Simulation summary

LaLuTi$_2$O$_5$S$_2$ in I4mm
functional: r²SCAN
G: 63 GPa
Young modulus: 165 GPa